First-principles data

dissociative electron ionisation of an isolated C₂F₅CH=CH₂ molecule into H⁺, neutral CF₃CF₂CHCH and 2 outgoing electrons, parent molecule: 3,3,4,4,4-pentafluoro-1-butene | r²SCAN-D4//ωB97X-D3(BJ) | Eth (thermochemical, 0 K) 18.17 eV
gaseous W(N2), name: (dinitrogen)tungsten | ωB97M-V//ωB97X-D3(BJ) (remark: a ground state's spin is unsure) | cation relaxation energy (E_relaxed − E_neutral geometry) -0.05 eV
H_i in a-In-Ga-Zn-O (In:Ga:Zn = 1:1:2), 162-atom supercell, sample 4, EF at the CBM, referenced to ½H₂ | DD-PBE0 (remark: a learned potential made the glass; not checked against measurements; includes a lasting rearrangement of the glass) | formation energy of the charge -1 defect at its most stable site as an OH group with two electrons trapped alongside -0.80 eV
single C atom adsorbed on a suspended h-BN monolayer | r²SCAN+rVV10 (remark: such values missed their lab check) | (1+/0) CTL above the VBM 0.22 eV | charge-state transition energy E(+1/0) on the absolute vacuum scale -5.82 eV | (0/1-) CTL above the VBM 2.89 eV | charge-state transition energy E(0/-1) on the absolute vacuum scale -3.15 eV | (1-/2-) CTL above the VBM 5.15 eV | charge-state transition energy E(-1/-2) on the absolute vacuum scale -0.89 eV